formula	symmetry	case	theory	remark	result
vapor-phase ligand metathesis of SiHCl(CH₃)₂ with Al(CH₃)₃ giving SiH(CH₃)₃ and Al(CH₃)₂Cl	-	-	CCSD(T)//ωB97X-D3(BJ)	not checked against measurements	ΔH_rxn at 298 K -68.4 kJ mol⁻¹
clean Mo(110)	-	gain peak (mostly the antisymmetric stretch of H bonded to B and Mo) in the infrared difference spectrum (after less before, reacting groups only, field normal to the surface, 20 cm-1 line width) of the step BH3 → BH2* + H*, cell covering 1.1 square nanometres	r²SCAN+rVV10	not checked against measurements; the product may have lower forms	increase in infrared intensity per cell (equivalent single line of the same height) 3.8 km/mol
wurtzite zinc monoxide	P6₃mc	Na-N pair (Na_Zn–N_O), charge +2, spin 1, about C1 symmetry, nucleus: Na with 3 O at 2.13 to 2.21 Å and 1 N at 2.77 Å, part of the defect, 2.77 Å from the atom with the most spin	DD-PBE0 on HSE06 geometries	the isotropic part lacks core polarization	isotropic part of the sodium-23 hyperfine tensor 3.64 MHz; anisotropic HFCC b for Na-23 (A_parallel = a + 2b) 1.30 MHz
HfN (hafnium(III) nitride)	Fm-3m	Pd substitutional on N (Pd_N), chemical-potential range limited by precipitation of the pure elements or by vacancies forming spontaneously, without other compounds as competing phases	PBEsol on r²SCAN geometries	not checked against measurements	Pd impurity formation energy in the Hf-rich limit, referenced to bulk Pd 3.11 eV; Pd impurity formation energy in the N-rich limit, referenced to bulk Pd 5.01 eV
bare Ir(111)	-	reaction WF6 → WF5* + F* (dissociative adsorption), 1.02 nm² cell	RPBE//r²SCAN+rVV10	not checked against measurements	E_ads before reaction (negative = bound) 0.34 eV; ΔE_rxn from the separated reactants to the product 1.73 eV; product energy referenced to the separated reactants, at the energetically preferred site found 1.57 eV
Mn_Mo–H_ad complex in free-standing monolayer 2H-MoSe₂	-	-	hybrid DFT (HSE06)	the same atoms are lower as another defect; not checked against measurements	binding energy Eb for neutral defects (energy cost of separating the pair) 1.48 eV
4H-SiC(1-100) with an overlayer of SiO₂	-	Si atom (bonded to 4 O at 1.59 to 1.65 Å; 3.3 Å from the defect's centre; 2.0 Å into the amorphous SiO2 from the interface) at a Si dangling bond (backed by three C) (charge 0; spin moment 1 μB; 0.4 Å into the 4H-SiC from the interface) in a stack	PBEsol ΔSCF on HSE06 geometries	atoms' shifts narrowly missed their lab check; one small model of the interface; the frozen core made Si's shifts 12% too large in test molecules; includes this model's interface dipole	silicon 2p chemical shift excluding final-state screening, referred to the average photoemission line inside the defect-free SiC (4H polytype) 0.75 eV; screening contribution to the Si 2p binding-energy shift, referenced to the average peak position inside the 4H-SiC without the defect 1.08 eV
am-Al₂O₃ with a surface F concentration of 7.2 at./nm²	-	Cl atom (bonded to Si, and to Al of the surface) of intact adsorbed SiHCl3, adsorbed at a surface density of 0.90 × 10¹⁴ per cm²	HSE06 ΔSCF on r²SCAN+rVV10 geometries	not checked against measurements; one small patch, and a learned potential made the glass; the surface is metastable, as it has a lower form; at best metastable, as a reacted form is lower	Cl 2p3/2 BE shift (reference: Cl attached to Si in SiHCl₃ vapor) 0.43 eV
α-cristobalite SiO₂(101) slab with 4.9 single Si–OH groups per square nanometer of surface	-	reaction O-B(NMe2)2* + H2O → O-B(NMe2)(OH)* + HNMe2 (co-reactant's ligand exchange; following O-H* + B(NMe2)3 → O-B(NMe2)2* + HNMe2; the grafted B is bonded to one O of the surface), calculated in a cell of 1.63 square nanometers	transition-state theory on r²SCAN+rVV10	this method missed its lab check on barriers; a lower path may exist	lg(r/s⁻¹) per vacant site for reaction from the gas phase at 100 °C and 1 Torr 0.1; lg(r/s⁻¹) per vacant site for reaction from the gas phase at 200 °C and 1 Torr 0.4; lg(r/s⁻¹) per vacant site for reaction from the gas phase at 300 °C and 1 Torr 0.6; lg(r/s⁻¹) per vacant site for reaction from the gas phase at 400 °C and 1 Torr 0.8; log10 k for the surface reaction of the adsorbed reactant (k in s⁻¹, 100 °C) 1.3; log10 k for the surface reaction of the adsorbed reactant (k in s⁻¹, 200 °C) 3.6
Cu₄La₅As₄O₄Cl₂	I4/mmm	relaxed using the r2SCAN functional	hybrid DFT (HSE06)	-	mean Fermi velocity vF 6.12 ×10⁵ m/s
bilayer of a-Al₂O₃ on top of a-SiO₂	-	O atom (bonded to 1 Si at 1.69 Å and 2 Al at 1.87 to 1.88 Å; 2.8 Å from the defect's centre; 0.1 Å into the amorphous SiO2 from the interface) at an O vacancy with added 2 H (charge +2; 1.8 Å into the amorphous Al2O3 from the interface) in a stack	HSE06 ΔSCF	atoms' shifts narrowly missed their lab check; one small model of the interface; includes a wider rearrangement of the stack	O 1s core-level shift relative to the same atom in the defect-free structure 1.71 eV
monoclinic P21/c Hf₀.₅Zr₀.₅O₂ co-doped with Al (6.25%) and W (3.12%) on the cation sublattice	-	zero stress, one Zr₁₅Hf₁₄Al₂WO₆₄ special quasirandom structure (SQS)	HSE06 on r²SCAN+rVV10 geometries	not checked against measurements	total energy relative to the ferroelectric orthorhombic phase (Pca21) -61.0 meV per formula unit